Calculations on La_{C} in 4H-silicon carbide (4H polytype, off-center La on the hexagonal C site, charge state +3, free-carrier scattering neglected, directionally averaged) with HSE06 (partly with r²SCAN force constants) + T-matrix and Boltzmann transport (remark: the same calculation in r2SCAN missed its lab check on dopants that give free carriers; the defect's scattering is probably a little low; from a small supercell, whose images affect the defect strongly) yield a concentration of defects at which the phonon thermal conductivity at room temperature falls by 10% of 1e+18 cm⁻³ and a concentration of defects at which the phonon thermal conductivity at room temperature falls by 50% of 1.6e+19 cm⁻³. With r2SCAN, we obtain for carbon substituting for silicon with added fluorine close to the interface of SiO2 with the (0001) and (000-1) faces of 4H-SiC (in the 4H-SiC, 0.8 Å away from interface 1 with SiO2, Si face (0001)) (remark: one site in one model; includes a wider rearrangement of the stack; its depth differs with its charge; not checked against measurements) an energy released on binding a free F atom, with the defect in charge state +1 both before and after of 6.28 eV. Calculations on the removal of one surface atom as GaF3(g) on GaN(10-10) whose top Ga and N atoms carry one OH and one H respectively, after F has displaced 4.1 OH per nm² (0.99 nm² supercell) with r²SCAN+rVV10 (remark: not checked against measurements; an upper bound) yield an E_rem, lowest value among the sites found, any ligands sourced from the surface of 6.99 eV. With r²SCAN+rVV10, we obtain for a shorted capacitor of wurtzite Al0.67Sc0.33N (0001) between Ti-ended TiN(111) electrodes (8 cation planes thick, ordered alloy with zigzag chains of the rarer cation, rock-salt TiN strained to fit the film, abrupt single-domain model, with Pt in place of the metal of the electrode's first plane at its top interface, polarized toward the top interface, at the interface that the polarization points toward) (remark: not checked against measurements; the electrode is strained by up to 5.6%; an electrode reconstructed) a density of atomic contacts across the interface between film-side Sc and electrode-side Pt of 14.5 per nm², a closest Sc(film)···Pt(electrode) contact of 2.52 Å and a ⟨d⟩ of Sc(film)–Pt(electrode) contacts of 3.08 Å. With a mean-field microkinetic model on optB88-vdW//rev-vdW-DF2 (worse than guessing on published processes), we obtain for thermal ALD of NiAl on Al-terminated NiAl(100) from Ni(dmap)2, then Al(C2H5)3 (doses: 10 Pa for 2 s then 100 Pa for 10 s, with 5 s purges, dmap: 1-dimethylamino-2-propoxide) (remark: this model missed its lab check; growth from the precursor alone may be false; the precursor already loosens a ligand as it lands; the model has no sink for the precursor's carbon, so any that stays limits growth; saturation is unsure, as dense layers rebuild the surface; unlimited, CVD-like growth from an endless supply of gas, off the film's composition, with solid C favoured; the co-reactant alone keeps depositing its own metal) a net Al loading per cycle at T = 200 °C of 6.1 atoms/nm² and a net Ni loading per cycle at T = 200 °C of 890 atoms/nm². Calculations on the third transition state in the aqueous cleavage of the Si-N bond of Si(NH2)(OH)2-NHSiH3 (a cluster model of silicon nitride) by HF2⁻ with NH4⁺ (3 further explicit waters, etchant at 1 mol/L, its parts already together, associative path; at this point: H transfer) with B3LYP-D4/C-PCM yield a distance between the central Si and the leaving N of 1.988 Å and an absolute value of the imaginary frequency of 722 1/cm. Calculations on the gas-phase reaction MoH2Cp2 + SiH(NH2)3 → MoH3Cp + Si(NH2)3(cyclo[CHCHCHCHCH]) (second reactant: a molecular model of a hydride on nitride; surface modeled: silicon nitride) with PBE0-D3(BJ)//ωB97X-D3(BJ) (remark: not checked against measurements; the saddle lies below the separated products; another of the model's groups binds in the highest saddle, which may lie too low) yield a ΔH‡(298 K) relative to separated reactants on the singlet surface of 193.5 kJ mol⁻¹. With r2SCAN, we obtain for a Ga atom (bonded to 5 O; to 4 O without the defect; 3.93 Å from the defect) at an O vacancy holding one H (charge +1; as H on metal; the missing O was bonded to 2 Ga and 2 Zn; nearest metals Ga at 2.2 Å, Zn at 2.4 Å, Ga at 2.4 Å, Zn at 2.6 Å and Ga at 3.5 Å) in non-crystalline Ga-Zn oxide of metal composition Ga:Zn = 2:1 (remark: such values missed their lab check; a learned potential made the glass; the sign means little, as η is near 1) a ⁷¹Ga QCC (C_Q) of 14.4 MHz and an asymmetry parameter η of the electric field gradient tensor of 0.98. With optB88-vdW on rev-vdW-DF2 geometries, we obtain for an ordered monolayer of the carboxylic acid C12H25NO2 (R-COOH → RCOO* + H*, R = 11-aminoundecyl, H* on a surface anion) on uncoated Cu2O(111) substrate (coverage 4.84 molecules nm⁻², 3 per surface cell) (remark: this kind of calculation missed its lab check; such changes were mostly too negative; a non-stoichiometric surface may be more stable; not every molecule is bonded to the surface; protons moved, so the layer isn't quite the equation's product; includes a rearrangement of the surface) a ΔΦ (vacuum level shift, no band bending) of -2.36 eV. Calculations on a Ga atom (bonded to 4 O; to 5 O without the defect; 2.01 Å from the defect) at an O vacancy (charge +2; the missing O was bonded to 2 Ga and 1 Zn; nearest metals Ga at 2.0 Å, Ga at 2.4 Å, Zn at 2.7 Å, Ga at 3.5 Å and Ga at 3.7 Å) in non-crystalline Ga-Zn oxide of metal composition Ga:Zn = 1:1 with LAK on r²SCAN geometries (remark: such values missed their lab check; a learned potential made the glass) yield a ⁷¹Ga QCC (C_Q) of -39.4 MHz. Calculations on the reaction P=O + H2 → P(H)-OH of one molecule with one P=O bond in Si28B6P4O75 glass (a borophosphosilicate with Si, B and P in the atomic proportions 14:3:2) (at one 1.46 Å bond picked for a low transition state, with the attacked P bonded to O at 1.46, O at 1.56, O at 1.57 and O at 1.58 Å, and the double bond's O to 1 P) with r²SCAN+rVV10 (remark: the glass is a bond-switching model; other bonds change too; the highest of 2 saddles) yield a zero-point energy (ZPE) contribution to the transition state energy, referenced to the isolated molecule and the empty glass of 0.17 eV. Calculations on CH2CHNH2* → CHCHNH2* + H* on the Ni/Si-terminated NiSi(010) surface (lattice parameters b < a < c) with RPBE//rev-vdW-DF2 (remark: not checked against measurements) yield an energy of reaction with all species adsorbed separately of 0.63 eV. With r²SCAN on HSE06 geometries, we obtain for Al on B's site next to Be on B's site in h-BN (P63/mmc) (at the measured lattice, charge +1, spin 1, about C1 symmetry, nucleus: N with 2 B at 1.42 to 1.44 Å and 1 Al at 1.78 Å, 2.83 Å from the atom with the most spin) a ¹⁴N nuclear quadrupole coupling constant of -1.89 MHz and a Voronoi spin population of the atom of 0.184 electrons. Calculations on a w-Al0.67Sc0.33N(0001) capacitor (Pt(111) electrodes, shorted, V = 0) (8 cation planes thick, ordered alloy with zigzag chains of the rarer cation, fcc Pt strained to fit the film, single domain, with 1/3 O added for each outermost cation at its top interface) with RPBE on r²SCAN+rVV10 geometries (remark: not checked against measurements; an interface reacted) yield a Δ[(φn,top + φn,bottom)/2] between polarization states (up − down) of -0.55 eV and an energy difference between polarization states (up minus down) of 0.19 J m⁻². With RPBE on r²SCAN geometries, we obtain for Mg_{Zr} in zirconium diboride (ZrB2) (P6/mmm, no. 191) (remark: not checked against measurements; may not be converged with the cell's size) a solution energy of Mg relative to bulk Mg and bulk Zr of 2.71 eV. Calculations on the metal atom (of those within 4 Å) whose 1s level changes most at interstitial H (charge +1) in non-crystalline In-Ga oxide of metal composition In:Ga = 1:5 with LAK ΔSCF on r²SCAN geometries (remark: not checked against measurements; a learned potential made the glass; without the cell's charged background, about 0.2 eV higher per unit of positive charge; some sites include a lasting rearrangement of the glass) yield a site-averaged Ga 2p CLS (24 Ga sites, site BE minus mean Ga BE in the defect-free film) of 0.17 eV, a lowest shift in Ga 2p core-electron binding energy (ΔCEBE) among 24 gallium sites, measured from the gallium mean in the defect-free film of -0.29 eV, a XPS binding-energy shift of Ga 2p from the gallium average in the defect-free film (highest value among 24 sites where the probed atom is Ga) of 0.92 eV, a site-averaged Ga 2p CLS in 4-fold oxygen coordination (16 sites, site BE minus mean Ga BE in the defect-free film) of 0.17 eV, a site-averaged Ga 2p CLS in 5-fold oxygen coordination (6 sites, site BE minus mean Ga BE in the defect-free film) of 0.18 eV and a site-averaged In 3d CLS (8 In sites, site BE minus mean In BE in the defect-free film) of -0.05 eV. Calculations on the reaction NiCp(NO)* → Ni(Cp)* + NO* on Si-terminated NiSi2(111) precovered with 5.2 CH3 per nm² (supercell area of 1.15 nm²) with rev-vdW-DF2 (remark: this method missed its lab check on clean surfaces' barriers) yield an activation energy (Ea) relative to the adsorbed reactant state of 0.56 eV and an apparent activation energy relative to the gas-phase reactant of -0.45 eV. With rev-vdW-DF2, we obtain for an ordered monolayer of the thiol C11H22S (R-SH → RS* + ½ H2, R = undec-10-enyl) on uncoated TiN(100) substrate (coverage 3.2 molecules nm⁻², 2 per surface cell) (remark: not checked against measurements) a reaction energy per molecule relative to the uncoated surface and gas-phase molecules (negative = favorable) of -2.00 eV, a SAM formation energy per area vs the unfunctionalized surface and gas-phase precursor (favorable when negative) of -6.4 eV/nm² and a φ (uncoated substrate) of 3.18 eV. With r2SCAN, we obtain for the P21/c monoclinic phase of Hf0.5Zr0.5O2 with Ti dopants occupying 12.5% of cation sites (in-plane cell vectors of the polar phase's (111) plane scaled by -2% biaxial strain, own orientation of lowest energy, one special quasi-random Hf14Zr14Ti4O64 cell) (remark: not checked against measurements; the monoclinic phase is strongly distorted) a shortest edge length of the pseudo-cubic unit cell of 5.030 Å, an intermediate pseudocubic lattice parameter of 5.133 Å and a longest cell edge in the pseudocubic setting of 5.352 Å. With r2SCAN, we obtain for a freestanding 4.02-nm-thick (0001)-oriented thin film of rhenium (Re) (P63/mmc, no. 194) (18 atomic layers thick, [11-20] transport at 300 K, states projected onto atom-centered spheres) (remark: a lower magnetic state may have been missed) a fraction of the ballistic conductance carried by layer 1 from the top of 6.7 %, a fraction of the ballistic conductance carried by layer 2 from the top of 4.5 %, a fraction of the ballistic conductance carried by layer 3 from the top of 5.6 %, a fraction of the ballistic conductance carried by layer 4 from the top of 5.3 %, a fraction of the ballistic conductance carried by layer 5 from the top of 5.8 % and a fraction of the ballistic conductance carried by layer 6 from the top of 5.3 %. With HSE06, we obtain for Ru on In's site in bixbyite In2O3 (Ia-3) (charge +1, spin 1, on the In site with 6 O at a mean 2.18 Å, about Ci symmetry, nucleus: Ru with 6 O at 1.97 to 2.05 Å, part of the defect and with the most spin) (remark: transition-metal guests' couplings missed their lab check; the orbital term is left out, and may be large) a ¹⁰¹Ru isotropic hyperfine constant of 75.0 MHz and a ¹⁰¹Ru anisotropic hyperfine constant b (A∥ = a + 2b) of -18.3 MHz. Calculations on gaseous Hmmp (name: 1-methoxy-2-methyl-2-propanol) with binary-encounter-Bethe (BEB) theory on G0W0 levels//ωB97X-D3(BJ) (remark: not checked against measurements) yield a σ_ion (total, electron impact, 12 eV) of 0.290 Å², a σ_ion (total, electron impact, 15 eV) of 1.65 Å², a σ_ion (total, electron impact, 20 eV) of 5.34 Å², a σ_ion (total, electron impact, 30 eV) of 11.2 Å², a σ_ion (total, electron impact, 50 eV) of 16.4 Å² and a σ_ion (total, electron impact, 70 eV) of 17.7 Å². Calculations on an K atom dissolved interstitially in amorphous HfO2 (EF halfway between the valence and conduction band edges) with HSE06 on r²SCAN geometries (remark: not checked against measurements; a learned potential made the glass) yield a stable charge state q of 1 e. With r²SCAN+rVV10, we obtain for the band of the Si-O stretch of O bonded to Hf and Si (mixed with the Hf-O stretch of O bonded to Hf and Si; one mode per cell) at the reacting site before the step O-HfBr3* + H → O-HfBr2* + HBr (earlier: HfBr4 binds at O-H and loses Br as HBr) on OH-terminated α-cristobalite SiO2(101) with 4.9 single Si-OH groups per nm² (1.6 nm² surface cell) a mean length of the bonds involved in the stretch of 1.621 Å, a bond-projected interatomic force constant in Cartesian coordinates of 22.9 eV/Å² and a contribution of the assigned motion to the band of 53 %. With r²SCAN with semicore states, we obtain for an In atom (bonded to 5 O at 2.00 to 2.36 Å) in non-crystalline In-Ga oxide of metal composition In:Ga = 1:2 (pristine structure from quench run 6) (remark: such values missed their lab check, which had only other elements; a learned potential made the glass) a ¹¹⁵In quadrupolar coupling constant C_Q of -320 MHz. With rev-vdW-DF2 on r²SCAN+rVV10 geometries, we obtain for the reaction Si-O + NH3 → Si-NH2 + H-O of one molecule with one Si-O bond in SiOₓ (amorphous, x = 1.5, cell formula Si44O66) (one site chosen for a low TS energy: bond length 1.64 Å, Si under attack bound to 3 O and 1 Si, departing O bound to 2 Si, ∠Si–O–Si = 141°) (remark: barely checked against measurements; the glass is a bond-switching model; probably about 0.2 eV too low, to judge by coupled cluster on molecules) a transition-state energy relative to the gas-phase molecule and pristine glass of 0.48 eV and a reaction barrier measured from the molecule's most stable state beside the bond of 0.97 eV. Calculations on an In atom (with a share of the trapped electrons; neighbours O at 2.13, 2.16, 2.16 and 2.58 Å; nearest metal Zn at 2.59 Å; 2.55 Å from the defect) at an O vacancy holding one H (charge -1; as H on metal; the missing O was bonded to 1 In, 1 Ga and 1 Zn; nearest metals Ga at 1.8 Å, Zn at 2.1 Å, In at 2.6 Å, Zn at 3.0 Å and Ga at 3.2 Å) in non-crystalline In–Ga–Zn oxide with [In]:[Ga]:[Zn] = 1:2:1 with r2SCAN (remark: not checked against measurements; a learned potential made the glass; it may ionize in a larger cell; metals trap two of the electrons, and in HSE06 such forms are almost never as stable as charge +1; without the cell's charged background, about 0.2 eV higher per unit of positive charge; with the core hole its sign may differ) yield an initial-state In 1s core-level shift (CLS) from the mean In binding energy in the defect-free film of -0.20 eV and a ΔEB(In 1s, initial state) with respect to the same site in the defect-free cell of -0.41 eV. Calculations on an O atom (neighbours Ga at 1.89 Å (which has 4 O), Ga at 1.93 Å (4 O), Ga at 1.94 Å (4 O); 2.34 Å from the defect) at an O vacancy (charge 0; the missing O was bonded to 2 In and 2 Ga; nearest metals In at 2.0 Å, Ga at 2.0 Å, Ga at 2.4 Å, In at 2.9 Å and In at 3.4 Å) in non-crystalline In-Ga oxide of metal composition In:Ga = 1:1 with r²SCAN with half a core hole (remark: such values missed their lab check; a learned potential made the glass) yield a shift in the O K-edge absorption threshold with respect to the same atom without the defect of -0.66 eV and an E_centroid(with defect) − E_centroid(without defect) for the same atom's O K-edge absorption of -0.71 eV. Calculations on zb-ZnO (F-43m) (110) free-standing film of 10 cation layers (indexed with a = 4.5 Å, b = 4.5 Å, c = 4.5 Å, (2×2) slab, each surface with 3 adsorbed H2O per 58 Å²) with r²SCAN+rVV10 (remark: this method missed its lab check) yield a γ_surf (mean of both faces, relative to the crystal and free H2O at 0 K) of 0.2 J m⁻² and a reaction energy per H2O taken up by the bare film (negative if exothermic) of -1.438 eV. With r2SCAN, we obtain for AlAs (F-43m) (in uniaxial strain normal to (111), lateral lattice held) a frequency of the softest non-translational phonon mode in a small supercell under 15% tensile strain (negative values denote imaginary modes) of 2.61 THz. With r²SCAN molecular dynamics, we obtain for one impact of a neutral 25 eV Cl atom on Si(100)-(2×1), with one Cl on each dimer atom (incident along the normal, on a line that passes 1.91 Å from Si 1.2 Å below the top and 0.14 Å from Si 2.5 Å below the top, slab at 0 K, at the moment of the greatest force on the projectile) (remark: the slab is thin for this impact; one trajectory, not a mean) a depth z of the projectile (z = 0 at the topmost host atom, z > 0 below) of 1.18 Å. Calculations on the (Al_{Zr}–Ta_{Zr}) defect complex in monoclinic zirconium dioxide (charge -1, spin 1/2, about C1 symmetry, nucleus: Al with 6 O at 1.86 to 2.12 Å, part of the defect, 3.77 Å from the atom with the most spin) with PBEsol on HSE06 geometries yield a ²⁷Al CQ of -3.15 MHz and a Voronoi spin population of the atom of 0.001 electrons.